DFT results

lanthanum ruthenium silicide LaRuSi2 (P21/m), r2SCAN structure, axes b < a < c; GGA-PBEsol; average carrier speed at the Fermi level 4.69 ×10⁵ m/s